Computed values

We ran r2SCAN+rVV10 on Hf0.6W0.4O2.4 glass (remark: a learned potential made the glass; the cells have voids; this method failed its lab check; its conductivities tend to be low) and found that its Allen-Feldman thermal conductivity at 300 K is 0.558 W/(m·K) and its thermal diffusivity coefficient at 300 K is 0.268 mm²/s.
When silicon boron oxynitride glass (B/(Si+B) = 0.16, N/(N+O) = 0.83) is calculated with r2SCAN+rVV10 (remark: a learned potential made the glass), the specific heat capacity in the harmonic approximation at 500 K is 0.990 J/(g K) and the specific heat capacity in the harmonic approximation at 600 K is 1.07 J/(g K).
When non-crystalline Fe0.8Co0.08B0.12 is calculated with r2SCAN (remark: a learned potential made the glass), the material density is 7.536 g/cc, the average atomic coordination is 12.295, the average bond length is 2.517 angstrom and the formation energy per atom (E_form) is 0.072 eV atom⁻¹.
We ran r2SCAN+rVV10 on Zr0.69Si0.26Hf0.05O2 glass (remark: a learned potential made the glass) and found that its material density is 4.81 g/cc.
When In0.17Ge0.23Se0.6 glass is calculated with r2SCAN+rVV10 (remark: a learned potential made the glass), the average Born effective charge of Ge is 2.37 e, the average Born effective charge of In is 3.03 e and the average Born effective charge of Se is -1.77 e.
When amorphous Hf76Zr17Y7 oxynitride with 47% N is calculated with r2SCAN+rVV10 (remark: a learned potential made the glass), the material density is 8.957 g/cc, the E-modulus is 160.147 GPa, the mean cation coordination number is 5.926, the average bond length is 2.155 angstrom and the formation energy per atom (E_form) is -2.753 eV atom⁻¹.
We ran r2SCAN on non-crystalline Ti0.57Cu0.33B0.1 (remark: a learned potential made the glass) and found that its Kubo-Greenwood resistivity at 300 K is 195 μΩ·cm.
When amorphous Hf64Si20Zr16 oxynitride with 12% N is calculated with r2SCAN+rVV10 (remark: a learned potential made the glass; this method failed its lab check; its conductivities tend to be low), the Allen–Feldman thermal conductivity κAF at T = 100 K is 0.371 W/(m·K), the Allen–Feldman thermal conductivity κAF at T = 150 K is 0.512 W/(m·K), the Allen–Feldman thermal conductivity κAF at T = 200 K is 0.619 W/(m·K), the Allen–Feldman thermal conductivity κAF at T = 250 K is 0.699 W/(m·K), the Allen–Feldman thermal conductivity κAF at T = 400 K is 0.831 W/(m·K) and the Allen–Feldman thermal conductivity κAF at T = 500 K is 0.874 W/(m·K).
When amorphous B68Al32 oxynitride with 38% N is calculated with r2SCAN (remark: a learned potential made the glass), the total dielectric constant (electronic + ionic) is 6.116.
We ran HSE06 on Ge0.4Si0.2Se0.312S0.088 glass (remark: a learned potential made the glass) and found that its calculated gap without tail states is 1.759 eV.
When Sn on Hf's site in amorphous HfO2 (mean over sites) is calculated with HSE06 (remark: this method missed its lab check; a learned potential made the glass; only 2 of 6 sites gave a value), the vertical CTL (0 → -1) vs. VBM is 5.50 eV and the vertical defect level below Ec, charge state 0 to -1 is 0.08 eV.
We ran r2SCAN on non-crystalline Co0.56Al0.19Ga0.14Zr0.11 (remark: a learned potential made the glass) and found that its specific heat capacity in the harmonic approximation at 100 K is 0.239 J/(g K), its specific heat capacity in the harmonic approximation at 150 K is 0.318 J/(g K), its specific heat capacity in the harmonic approximation at 200 K is 0.359 J/(g K), its specific heat capacity in the harmonic approximation at 250 K is 0.382 J/(g K), its specific heat capacity in the harmonic approximation at 300 K is 0.396 J/(g K) and its specific heat capacity in the harmonic approximation at 400 K is 0.410 J/(g K).